Relaxed structures from a DFT study of a Si dangling bond (backed by two Si and one O) near the interface of La-doped HfO2/SiO2 on Si(001)

They can include metastable forms and reference structures, such as a clean host or a free molecule. Learned potentials proposed many of the starting structures, and made any amorphous part.

A reaction's end (H4Hf29La4O128Si122), relaxed in r2SCAN:
287
Lattice="10.8885 0 0 0 10.8885 0 -0.2157 0.2866 38.3443" pbc="T T T"
Si 7.345 1.501 0.14
Si 6.423 6.604 0.319
Si 3.557 9.481 0.284
Si 9.248 3.972 0.46
Si 4.291 4.352 0.508
Si 1.642 7.016 0.451
Si 9.944 10.039 0.492
Si 0.683 0.963 0.6
Si 5.525 2.628 1.489
Si 5.318 8.328 1.515
Si 10.875 8.211 1.646
Si 8.009 5.511 1.698
Si 2.498 0.041 1.766
Si 8.247 0.093 1.79
Si 10.754 2.783 1.813
Si 2.773 5.529 1.851
Si 4.033 1.419 2.931
Si 6.721 4.059 3.031
Si 9.44 6.88 2.982
Si 6.728 9.599 2.954
Si 1.313 4.148 3.074
Si 4.082 6.986 3.101
Si 9.439 1.487 3.24
Si 1.254 9.537 3.161
Si 5.362 0.061 4.343
Si 2.696 2.77 4.378
Si 5.398 5.504 4.383
Si 10.802 5.524 4.382
Si 8.083 8.236 4.353
Si 10.813 0.058 4.493
Si 8.046 2.821 4.519
Si 2.664 8.235 4.489
Si 4.012 4.162 5.748
Si 1.334 1.421 5.79
Si 6.681 1.408 5.789
Si 9.463 4.185 5.795
Si 1.275 6.855 5.786
Si 6.768 6.854 5.755
Si 4.036 9.618 5.784
Si 9.421 9.577 5.777
Si 5.344 2.799 7.137
Si 10.827 2.797 7.122
Si 2.643 5.492 7.127
Si 5.39 8.222 7.112
Si 10.806 8.236 7.133
Si 8.073 10.939 7.128
Si 2.68 0.067 7.164
Si 8.116 5.53 7.164
Si 4.005 1.446 8.525
Si 9.445 1.422 8.471
Si 1.291 4.144 8.498
Si 6.732 4.146 8.495
Si 4.016 6.862 8.475
Si 9.47 6.892 8.519
Si 1.295 9.585 8.505
Si 6.733 9.585 8.496
Si -0.056 0.096 9.842
Si 5.396 0.085 9.85
Si 2.621 2.783 9.873
Si 8.066 2.752 9.853
Si -0.05 5.522 9.851
Si 5.371 5.51 9.854
Si 2.659 8.203 9.86
Si 8.094 8.244 9.863
Si 9.464 4.124 11.141
Si 4 4.132 11.202
Si 6.741 6.871 11.217
Si 4.036 9.605 11.171
Si 9.454 9.641 11.18
Si 1.275 1.443 11.268
Si 6.701 1.427 11.291
Si 1.317 6.835 11.259
Si 8.1 5.428 12.498
Si 5.392 8.279 12.55
Si 10.816 8.28 12.503
Si 5.262 2.78 12.646
Si 10.769 2.84 12.602
Si 2.673 5.418 12.631
Si 2.706 10.952 12.555
Si 8.133 10.973 12.612
Si 9.485 6.823 13.761
Si 6.698 4.147 13.914
Si 4.054 6.875 13.87
Si 1.302 9.634 13.866
Si 9.427 1.503 14.009
Si 6.769 9.609 13.962
Si 3.902 1.412 14.105
Si 1.294 4.054 14.073
Si 0.312 0.459 15.108
Si 0.227 5.845 15.141
Si 7.941 7.911 15.108
Si 2.484 8.048 15.127
Si 5.635 5.785 15.213
Si 5.618 0.295 15.297
Si 7.771 2.616 15.334
Si 1.981 2.167 15.434
O 1.351 6.957 15.576
O 6.799 6.873 15.672
O 6.696 1.444 15.772
H 5.029 5.217 16.444
O 8.881 8.371 16.37
H -0.093 10.847 16.439
O 3.182 8.576 16.506
O 10.467 5.436 16.576
O 8.22 3.412 16.693
O 5.049 10.472 16.656
O 2.026 2.351 17.104
Si 3.795 9.774 17.389
O 2.638 10.827 17.7
Si 8.906 8.315 17.971
Si 8.139 3.961 18.212
Si 10.517 5.63 18.161
Si 1.912 1.246 18.326
O 7.238 5.304 18.363
O 7.424 7.973 18.507
O 9.428 9.743 18.466
O 0.364 0.821 18.634
O 9.881 7.106 18.574
O 9.622 4.405 18.72
O 1.111 5.596 18.799
O 4.318 9.161 18.795
O 7.514 2.795 19.115
O 5.188 6.695 19.094
Si 6.811 6.626 19.202
Si 10.307 10.68 19.46
O 2.587 1.679 19.726
Si 4.275 7.846 19.766
O 5.73 0.968 19.899
O 2.802 7.217 20.039
Si 2.051 5.773 20.106
O 3.213 4.654 20.151
Si 6.565 2.272 20.307
O 0.331 9.568 20.26
O 9.372 0.579 20.48
O 5.588 3.553 20.697
O 7.287 6.67 20.744
O 2.882 9.879 20.889
O 5.109 8.458 21.037
Hf 4.758 10.592 21.082
O 0.585 3.095 21.249
Si 4.269 4.285 21.328
O 1.058 5.66 21.411
La 9.933 7.406 21.483
Si 1.415 9.775 21.496
O 9.485 4.996 21.572
O 8.468 9.179 21.648
Hf 2.119 1.948 21.67
O 7.454 2.089 21.656
Si 0.04 4.408 21.972
O 4.923 5.557 22.084
O 1.08 0.3 22.246
Hf 8.364 0.274 22.155
O 3.934 0.942 22.338
Hf 6.788 8.288 22.328
O 3.449 3.413 22.406
O 1.085 8.538 22.434
O 6.314 10.398 22.388
La 7.334 4.585 22.507
O 7.832 6.799 23.151
O 9.632 0.549 23.587
O -0.001 4.144 23.556
O 2.646 6.804 23.691
O 10.22 7.411 23.761
O 5.294 8.125 23.833
O 1.959 1.985 23.935
Hf 4.49 6.362 23.923
O 5.79 2.582 24.075
Hf 4.001 1.775 24.212
O 7.574 9.112 24.34
Hf 1.155 7.859 24.444
O 6.208 5.167 24.474
Hf 0.483 0.8 24.56
O 1.36 9.905 24.949
Hf 8.645 7.472 24.975
O 4.171 10.819 25.01
Hf 5.87 9.731 25.254
O 0.799 6.03 25.449
Hf 10.717 4.289 25.522
O 8.998 5.476 25.574
O 10.385 2.159 25.741
Hf 5.991 3.68 25.788
O 4.182 5.848 25.86
O 4.208 2.686 26.178
O 9.856 8.461 26.245
O 2.252 7.925 26.301
O 7.702 2.98 26.41
O 4.813 8.673 26.567
Hf 2.779 9.871 26.561
O 6.67 10.901 26.639
O 1.889 0.873 26.711
O 1.533 3.987 26.805
Hf 2.321 5.929 26.786
O 7.43 7.396 26.819
Hf 9.163 1.982 27.438
O 6.319 5.042 27.361
Hf 5.396 6.862 27.351
O 9.881 4.095 27.533
Hf 8.304 5.454 27.542
O 9.685 10.91 27.729
Hf 3.183 1.985 27.817
O 4.067 10.895 27.943
Hf 9.011 8.792 27.996
O 3.796 5.957 28.294
O 1.081 6.132 28.405
O 1.726 9.562 28.412
Hf 6.149 0.35 28.523
O 9.239 6.812 28.691
O -0.144 2.14 28.805
Hf 0.673 4.056 28.806
O 7.614 1.781 28.942
O 5.039 2.13 29.047
O 7.414 9.609 29.022
Hf 0.354 11.058 29.149
O 2.515 3.389 29.154
O 5.778 7.233 29.291
O 8.036 4.645 29.429
O 10.351 9.163 29.486
O 2.269 0.924 29.574
Hf 1.15 7.733 29.699
O 3.213 8.018 29.816
Hf 3.25 10.038 29.968
Hf 6.702 3.294 30.13
O 5.256 10.222 30.143
Hf 4.131 6.174 30.241
O 5.107 4.435 30.522
Hf 6.466 8.634 30.627
O -0.053 4.643 30.655
O 2.174 5.798 30.84
Hf 9.084 5.897 30.812
O 8.104 7.621 30.897
O -0.17 7.15 31.024
La 3.588 2.349 31.145
O -0.085 0.53 31.159
O 1.498 9.25 31.191
O 6.111 2.01 31.649
O 1.185 2.907 31.741
O 5.113 7.442 31.743
O 7.859 4.272 31.841
Si 1.343 4.687 31.799
O 3.355 10.89 31.861
La 9.769 8.973 31.985
Si 0.057 1.79 32.172
O 9.447 2.34 32.288
O 2.95 4.311 32.538
O 7.246 9.6 32.453
O 9.258 6.543 32.929
Si 8.488 3.389 33.055
Hf 2.291 9.695 33.058
O 0.668 5.24 33.152
Si 6.033 1.969 33.273
Si 4.633 7.44 33.309
O 3.099 7.929 33.353
O 4.826 3.041 33.615
O 0.535 1.329 33.677
O 4.803 5.868 33.743
O 5.769 0.464 33.806
Si 3.981 4.457 33.777
O 7.389 2.557 33.903
Si 10.148 5.61 33.869
O 0.303 9.726 33.87
Si 6.478 9.867 33.865
O 9.334 4.224 34.129
O 5.502 8.57 34.095
O 3.068 10.66 34.618
Si 0.052 11.087 34.766
O 9.431 0.541 35.249
O 3.257 4.455 35.193
O 7.405 9.889 35.209
O 10.506 6.194 35.328
Si 2.626 0.407 36.007
O 2.757 2.024 36.019
O 1.004 11.007 36.075
Si 8.252 10.824 36.226
Si 2.5 3.584 36.308
O 0.951 4.065 36.317
Si 0.097 5.412 36.655
O 7.258 0.982 37.017
O 3.476 10.643 37.239
H 6.845 7.41 37.427
O 9.051 9.965 37.356
O 9.695 4.99 37.515
O 0.97 6.479 37.477
H 0.825 1.809 37.633
O 3.15 3.941 37.725
O 8.025 3.119 38.199
O 5.092 5.754 38.195
O 2.416 8.476 38.227

A reaction's end (H4Hf29La4O128Si122), relaxed in r2SCAN:
287
Lattice="10.8885 0 0 0 10.8885 0 -0.2157 0.2866 38.3443" pbc="T T T"
Si 7.335 1.509 0.137
Si 6.41 6.614 0.312
Si 3.547 9.489 0.281
Si 1.632 7.024 0.449
Si 9.237 3.981 0.456
Si 4.279 4.361 0.504
Si 9.933 10.047 0.491
Si 0.67 0.972 0.596
Si 5.513 2.638 1.484
Si 5.307 8.337 1.512
Si 10.865 8.219 1.643
Si 7.998 5.522 1.69
Si 2.487 0.051 1.76
Si 8.236 0.102 1.788
Si 10.742 2.792 1.81
Si 2.762 5.537 1.849
Si 4.021 1.429 2.925
Si 6.709 4.072 3.023
Si 9.427 6.89 2.978
Si 6.715 9.609 2.951
Si 1.301 4.157 3.071
Si 4.07 6.996 3.097
Si 9.427 1.496 3.238
Si 1.243 9.547 3.155
Si 5.348 0.071 4.338
Si 2.684 2.779 4.375
Si 5.386 5.515 4.378
Si 10.788 5.534 4.377
Si 8.07 8.245 4.351
Si 10.802 0.066 4.489
Si 8.032 2.833 4.51
Si 2.652 8.245 4.483
Si 4 4.172 5.744
Si 1.323 1.429 5.787
Si 6.667 1.424 5.78
Si 9.447 4.194 5.789
Si 1.261 6.866 5.779
Si 6.755 6.865 5.753
Si 4.022 9.627 5.779
Si 9.41 9.586 5.773
Si 8.061 0.068 7.114
Si 5.33 2.808 7.134
Si 10.811 2.806 7.113
Si 2.629 5.503 7.119
Si 5.376 8.235 7.109
Si 10.795 8.243 7.131
Si 2.668 0.072 7.163
Si 8.102 5.538 7.16
Si 9.433 1.431 8.466
Si 3.994 1.451 8.522
Si 1.272 4.155 8.484
Si 6.718 4.155 8.492
Si 3.998 6.875 8.47
Si 9.459 6.897 8.516
Si 1.283 9.591 8.505
Si 6.72 9.611 8.481
Si 10.817 0.104 9.841
Si 8.056 2.761 9.849
Si 5.352 5.522 9.845
Si 8.083 8.269 9.835
Si 5.388 0.097 9.855
Si 2.593 2.787 9.853
Si 10.829 5.526 9.852
Si 2.644 8.212 9.866
Si 9.449 4.128 11.143
Si 3.961 4.141 11.177
Si 6.715 6.918 11.18
Si 4.028 9.614 11.173
Si 9.442 9.644 11.177
Si 6.699 1.445 11.299
Si 1.256 1.453 11.267
Si 1.303 6.838 11.267
Si 8.086 5.487 12.445
Si 10.802 8.282 12.507
Si 2.702 10.967 12.543
Si 5.231 2.798 12.622
Si 10.756 2.85 12.613
Si 2.67 5.426 12.637
Si 5.351 8.258 12.561
Si 8.104 10.952 12.615
Si 6.39 4.504 13.74
Si 9.462 6.832 13.772
Si 1.347 9.595 13.847
Si 4.127 6.773 13.907
Si 9.496 1.403 13.998
Si 6.749 9.579 13.961
Si 3.902 1.428 14.1
Si 1.294 4.047 14.075
H 7.47 3.448 14.435
Si 0.38 0.399 15.117
Si 0.222 5.84 15.133
Si 7.915 7.895 15.141
Si 2.529 7.99 15.094
Si 5.597 0.271 15.281
Si 1.991 2.161 15.441
Si 7.94 2.399 15.479
Si 5.551 5.732 15.545
O 1.345 6.951 15.555
O 6.787 6.887 15.742
O 6.69 1.42 15.779
O 8.887 8.388 16.373
H -0.068 10.81 16.443
O 3.176 8.563 16.485
O 10.468 5.431 16.574
O 5.023 10.475 16.647
O 8.262 3.351 16.739
O 2.034 2.334 17.109
Si 3.781 9.749 17.38
O 2.623 10.798 17.714
Si 8.921 8.314 17.974
Si 10.543 5.631 18.157
Si 1.915 1.231 18.332
Si 8.175 3.949 18.256
O 7.279 5.29 18.385
O 7.446 7.963 18.523
O 9.434 9.743 18.478
O 0.362 0.824 18.642
O 9.903 7.104 18.57
O 9.663 4.398 18.731
O 1.139 5.596 18.788
O 4.325 9.134 18.777
O 5.213 6.675 19.108
O 7.552 2.784 19.155
Si 6.834 6.616 19.215
Si 10.316 10.676 19.473
O 2.595 1.662 19.731
Si 4.295 7.833 19.761
O 5.753 0.959 19.91
O 2.824 7.204 20.047
Si 2.069 5.763 20.104
O 3.226 4.639 20.161
Si 6.582 2.261 20.334
O 0.346 9.561 20.261
O 9.384 0.57 20.5
O 5.605 3.542 20.713
O 7.307 6.661 20.757
O 2.9 9.865 20.891
O 5.131 8.456 21.028
Hf 4.772 10.584 21.09
O 0.592 3.086 21.253
Si 4.282 4.276 21.338
O 1.064 5.651 21.401
La 9.943 7.398 21.486
Si 1.432 9.765 21.497
O 9.492 4.988 21.578
Hf 2.127 1.94 21.673
O 7.464 2.076 21.686
O 8.478 9.171 21.658
Si 0.049 4.401 21.972
O 4.937 5.549 22.093
O 1.097 0.289 22.245
Hf 8.379 0.261 22.177
O 3.945 0.937 22.341
Hf 6.798 8.279 22.331
O 3.462 3.404 22.417
O 1.1 8.526 22.432
O 6.322 10.39 22.403
La 7.346 4.577 22.528
O 7.838 6.794 23.163
O 9.651 0.536 23.604
O 0.013 4.145 23.558
O 2.653 6.787 23.692
O 10.227 7.414 23.765
O 5.299 8.122 23.833
O 1.965 1.981 23.937
Hf 4.499 6.358 23.928
O 5.798 2.588 24.083
Hf 4.008 1.777 24.211
O 7.583 9.111 24.345
Hf 1.167 7.852 24.442
O 6.216 5.169 24.487
Hf 0.5 0.797 24.583
O 1.371 9.894 24.948
Hf 8.654 7.473 24.981
O 4.173 10.82 25.009
Hf 5.874 9.733 25.249
Hf 10.723 4.287 25.524
O 0.803 6.029 25.454
O 9.004 5.475 25.574
O 10.385 2.161 25.747
Hf 5.988 3.684 25.799
O 4.188 5.841 25.865
O 4.205 2.686 26.178
O 2.264 7.919 26.302
O 9.86 8.463 26.255
O 7.704 2.993 26.422
O 4.82 8.675 26.565
Hf 2.783 9.866 26.559
O 6.667 10.909 26.635
O 1.886 0.872 26.695
O 1.538 3.981 26.808
Hf 2.326 5.923 26.789
O 7.434 7.392 26.823
Hf 9.164 1.984 27.443
O 6.317 5.042 27.374
Hf 5.399 6.864 27.354
O 9.887 4.096 27.535
Hf 8.305 5.448 27.541
O 9.683 10.911 27.734
Hf 3.174 1.987 27.812
O 4.061 10.898 27.94
Hf 9.008 8.788 28.001
O 3.798 5.959 28.297
O 1.082 6.131 28.405
O 1.722 9.562 28.409
Hf 6.145 0.353 28.519
O 9.239 6.807 28.694
O -0.145 2.14 28.809
Hf 0.672 4.058 28.81
O 7.611 1.78 28.943
O 5.035 2.133 29.042
O 7.409 9.611 29.019
O 2.515 3.39 29.155
Hf 0.349 11.056 29.154
O 5.776 7.237 29.294
O 8.04 4.64 29.429
O 10.348 9.162 29.49
O 2.264 0.926 29.568
Hf 1.149 7.733 29.699
O 3.211 8.021 29.815
Hf 3.247 10.041 29.965
Hf 6.699 3.296 30.128
O 5.252 10.226 30.14
Hf 4.13 6.177 30.243
O 5.105 4.438 30.522
Hf 6.463 8.639 30.627
O -0.055 4.646 30.656
O 2.172 5.801 30.84
Hf 9.082 5.9 30.809
O 8.102 7.626 30.893
O -0.171 7.152 31.026
La 3.585 2.353 31.142
O -0.089 0.532 31.163
O 1.495 9.255 31.188
O 6.107 2.013 31.647
O 1.183 2.91 31.741
O 5.11 7.447 31.744
O 7.853 4.278 31.84
Si 1.34 4.69 31.801
O 3.351 10.895 31.857
La 9.766 8.973 31.988
Si 0.053 1.795 32.172
O 9.443 2.348 32.285
O 2.947 4.314 32.538
O 7.242 9.603 32.453
O 9.254 6.548 32.927
Si 8.483 3.395 33.053
Hf 2.287 9.702 33.055
O 0.664 5.244 33.153
Si 6.029 1.974 33.272
Si 4.628 7.446 33.309
O 3.095 7.935 33.351
O 4.823 3.046 33.614
O 0.529 1.336 33.679
O 4.797 5.873 33.742
O 5.764 0.469 33.804
Si 3.977 4.46 33.776
O 7.385 2.56 33.9
Si 10.143 5.615 33.868
O 0.299 9.731 33.868
Si 6.472 9.871 33.865
O 9.328 4.23 34.127
O 5.496 8.575 34.095
O 3.062 10.669 34.614
Si 0.047 11.092 34.766
O 9.425 0.545 35.248
O 3.253 4.459 35.192
O 7.399 9.894 35.208
O 10.499 6.202 35.325
Si 2.62 0.413 36.005
O 2.748 2.03 36.019
O 0.999 11.009 36.073
Si 8.245 10.83 36.224
Si 2.491 3.59 36.306
O 0.942 4.073 36.31
Si 0.088 5.419 36.652
O 7.251 0.99 37.013
O 3.471 10.649 37.235
H 6.83 7.421 37.419
O 9.041 9.971 37.355
O 9.686 4.995 37.51
O 0.961 6.485 37.475
H 0.8 1.816 37.625
O 3.136 3.951 37.723
O 8.014 3.128 38.196
O 5.079 5.764 38.19
O 2.405 8.485 38.224

A reaction's end (H4Hf29La4O128Si122), relaxed in HSE06:
287
Lattice="10.8885 0 0 0 10.8885 0 -0.2157 0.2866 38.3443" pbc="T T T"
Si 7.346 1.501 0.163
Si 6.424 6.605 0.339
Si 3.551 9.473 0.302
Si 9.245 3.969 0.472
Si 4.3 4.352 0.529
Si 1.635 7.017 0.472
Si 9.937 10.035 0.526
Si 0.676 0.951 0.632
Si 5.531 2.626 1.507
Si 5.311 8.325 1.531
Si 8.011 5.51 1.711
Si 10.876 8.212 1.673
Si 2.498 0.035 1.786
Si 8.242 0.095 1.813
Si 10.747 2.78 1.829
Si 2.77 5.525 1.863
Si 4.033 1.418 2.941
Si 6.723 4.058 3.043
Si 9.439 6.878 2.997
Si 6.721 9.598 2.966
Si 1.31 4.144 3.084
Si 4.077 6.984 3.112
Si 1.253 9.537 3.179
Si 9.435 1.488 3.258
Si 5.358 0.06 4.351
Si 2.695 2.768 4.383
Si 5.396 5.503 4.387
Si 10.801 5.522 4.389
Si 8.079 8.236 4.359
Si 10.812 0.059 4.502
Si 8.043 2.822 4.531
Si 2.662 8.232 4.5
Si 4.01 4.162 5.748
Si 1.333 1.422 5.793
Si 6.677 1.408 5.794
Si 9.462 4.185 5.8
Si 1.272 6.853 5.791
Si 6.765 6.854 5.756
Si 4.033 9.617 5.789
Si 9.418 9.577 5.778
Si 5.341 2.8 7.135
Si 10.826 2.797 7.121
Si 2.642 5.49 7.125
Si 5.389 8.222 7.11
Si 10.803 8.237 7.13
Si 8.071 10.939 7.125
Si 2.678 0.067 7.163
Si 8.113 5.531 7.162
Si 4.002 1.448 8.519
Si 9.443 1.422 8.465
Si 1.288 4.145 8.492
Si 6.73 4.147 8.487
Si 4.014 6.863 8.468
Si 9.467 6.895 8.513
Si 1.292 9.586 8.498
Si 6.73 9.586 8.489
Si 5.395 0.087 9.837
Si 10.831 0.098 9.832
Si 8.063 2.753 9.841
Si -0.052 5.525 9.838
Si 5.37 5.512 9.843
Si 2.656 8.204 9.849
Si 2.617 2.784 9.863
Si 8.092 8.245 9.852
Si 9.463 4.126 11.123
Si 3.998 4.133 11.185
Si 1.314 6.836 11.243
Si 6.739 6.873 11.203
Si 4.033 9.608 11.151
Si 9.451 9.643 11.164
Si 1.271 1.445 11.255
Si 6.698 1.429 11.276
Si 8.1 5.429 12.478
Si 5.39 8.284 12.526
Si 10.812 8.28 12.482
Si 2.705 10.954 12.532
Si 5.257 2.78 12.624
Si 10.766 2.845 12.582
Si 2.671 5.419 12.609
Si 8.133 10.977 12.591
Si 9.484 6.823 13.743
Si 4.048 6.881 13.84
Si 1.297 9.639 13.836
Si 6.693 4.149 13.885
Si 6.768 9.613 13.933
Si 9.423 1.511 13.984
Si 1.297 4.055 14.046
Si 3.901 1.413 14.081
Si 0.313 0.47 15.072
Si 0.233 5.845 15.115
Si 7.932 7.911 15.078
Si 2.479 8.056 15.095
Si 5.627 5.788 15.175
Si 5.618 0.296 15.269
Si 7.763 2.621 15.307
Si 1.983 2.17 15.405
O 1.352 6.961 15.537
O 6.787 6.876 15.627
O 6.694 1.446 15.738
O 8.861 8.366 16.346
H 5.023 5.222 16.407
H -0.091 10.86 16.403
O 3.171 8.594 16.471
O 10.491 5.427 16.552
O 5.052 10.465 16.623
O 8.205 3.424 16.662
O 2.026 2.349 17.072
Si 3.797 9.777 17.359
O 2.659 10.843 17.679
Si 8.913 8.307 17.944
Si 10.522 5.626 18.134
Si 8.132 3.969 18.18
Si 1.915 1.251 18.3
O 7.24 5.313 18.353
O 9.452 9.73 18.425
O 9.887 7.099 18.538
O 7.442 7.975 18.508
O 0.373 0.806 18.598
O 9.615 4.408 18.687
O 1.109 5.595 18.784
O 4.315 9.157 18.763
O 7.497 2.804 19.075
O 5.2 6.708 19.083
Si 6.818 6.633 19.195
Si 10.314 10.672 19.424
O 2.567 1.688 19.707
Si 4.279 7.856 19.747
O 5.702 1.005 19.89
O 2.81 7.218 20.011
O 3.21 4.66 20.133
Si 2.053 5.78 20.084
O 0.327 9.57 20.247
Si 6.556 2.298 20.278
O 9.361 0.569 20.425
O 5.599 3.59 20.675
O 7.288 6.669 20.738
O 2.879 9.881 20.866
O 5.112 8.477 21.014
Hf 4.751 10.605 21.064
O 0.587 3.109 21.264
Si 4.268 4.3 21.306
O 1.062 5.675 21.39
La 9.942 7.423 21.499
Si 1.415 9.782 21.476
O 7.458 2.117 21.615
O 9.501 5.021 21.591
Hf 2.124 1.958 21.66
O 8.481 9.182 21.662
Si 0.055 4.428 21.978
Hf 8.364 0.293 22.106
O 4.904 5.575 22.064
O 1.078 0.305 22.221
O 3.918 0.921 22.348
Hf 6.786 8.311 22.331
O 6.333 10.411 22.33
O 3.47 3.404 22.374
La 7.325 4.634 22.443
O 1.088 8.551 22.421
O 7.818 6.809 23.156
O 9.619 0.578 23.546
O 0.034 4.174 23.562
O 2.645 6.816 23.698
O 10.214 7.455 23.765
O 5.29 8.13 23.827
O 1.958 1.98 23.917
Hf 4.485 6.366 23.918
O 5.795 2.478 24.108
Hf 3.992 1.733 24.232
O 7.553 9.112 24.345
O 6.164 5.099 24.421
Hf 1.158 7.88 24.44
Hf 0.461 0.809 24.52
Hf 8.643 7.483 24.982
O 1.339 9.931 24.955
O 4.166 10.787 25.036
Hf 5.869 9.711 25.296
Hf 10.723 4.308 25.525
O 0.79 6.061 25.452
O 9.001 5.489 25.579
O 10.397 2.16 25.736
Hf 6.015 3.635 25.764
O 4.178 5.896 25.862
O 4.22 2.679 26.189
O 2.232 7.953 26.296
O 9.823 8.481 26.262
O 7.729 2.977 26.417
O 4.81 8.657 26.593
Hf 2.773 9.886 26.579
O 1.928 0.879 26.738
O 6.667 10.882 26.672
O 1.524 4.031 26.802
Hf 2.317 5.961 26.785
O 7.421 7.385 26.819
O 6.317 5.029 27.325
Hf 9.183 1.983 27.448
Hf 5.397 6.847 27.362
O 9.888 4.096 27.538
Hf 8.299 5.443 27.539
Hf 3.222 1.967 27.846
O 9.692 10.913 27.765
Hf 9.014 8.788 28.025
O 4.081 10.875 27.974
O 3.791 5.964 28.299
O 1.09 6.147 28.415
O 1.736 9.563 28.445
Hf 6.164 0.332 28.557
O 9.228 6.803 28.697
O -0.125 2.143 28.805
Hf 0.692 4.063 28.799
O 7.618 1.78 28.951
O 5.048 2.107 29.077
O 7.419 9.593 29.052
O 2.525 3.376 29.151
Hf 0.361 11.062 29.178
O 5.78 7.214 29.312
O 8.024 4.645 29.43
O 10.362 9.159 29.505
O 2.282 0.921 29.598
Hf 1.159 7.738 29.721
O 3.215 8.011 29.855
Hf 3.258 10.035 29.991
Hf 6.703 3.287 30.145
Hf 4.133 6.164 30.247
O 5.266 10.197 30.169
O 5.102 4.42 30.526
O -0.044 4.632 30.655
Hf 6.47 8.609 30.653
Hf 9.093 5.889 30.806
O 2.182 5.766 30.851
O 8.116 7.614 30.914
O -0.167 7.138 31.027
O -0.089 0.535 31.178
La 3.583 2.354 31.162
O 1.499 9.25 31.217
O 6.101 2.011 31.665
O 1.185 2.899 31.763
O 7.867 4.266 31.84
Si 1.338 4.672 31.808
O 5.119 7.416 31.766
O 3.353 10.894 31.876
La 9.779 8.945 32.006
Si 0.054 1.788 32.195
O 9.449 2.345 32.312
O 7.269 9.579 32.482
O 2.946 4.295 32.563
O 9.272 6.551 32.939
Si 8.483 3.393 33.065
Hf 2.298 9.702 33.079
O 0.658 5.226 33.156
Si 6.032 1.963 33.286
Si 4.639 7.43 33.331
O 3.117 7.942 33.375
O 4.822 3.029 33.632
O 0.521 1.321 33.698
O 5.791 0.454 33.813
Si 3.977 4.443 33.797
O 4.791 5.858 33.769
O 7.382 2.565 33.908
Si 10.147 5.609 33.879
O 0.304 9.721 33.883
Si 6.494 9.854 33.886
O 9.315 4.237 34.138
O 5.519 8.556 34.108
O 3.06 10.674 34.639
Si 0.047 11.075 34.784
O 3.261 4.434 35.214
O 7.398 9.882 35.243
O 9.428 0.517 35.275
O 10.513 6.182 35.338
Si 2.616 0.404 36.032
O 2.743 2.018 36.063
O 0.997 11 36.091
Si 2.505 3.58 36.339
Si 8.251 10.813 36.257
O 0.962 4.074 36.355
Si 0.094 5.413 36.675
O 7.261 0.977 37.045
O 3.465 10.632 37.258
H 6.842 7.413 37.447
O 9.046 9.962 37.392
O 9.693 4.979 37.527
O 0.941 6.493 37.502
H 0.807 1.786 37.658
O 3.168 3.938 37.745
O 8.016 3.121 38.221
O 5.098 5.754 38.221
O 2.414 8.469 38.252
